{"compound": "ScCo2BSi(100) slab", "space_group": "I4mm, no. 107", "system": "7.2 Å thick", "method": "GGA-PBEsol", "E_surf [J/m2]": 2.76}
{"compound": "Pb4CdSTe4(11-20) slab", "space_group": "R-3m, no. 166", "system": "8.8 Å thick", "method": "GGA-PBEsol", "E_vac − E_CBM [eV]": 3.87}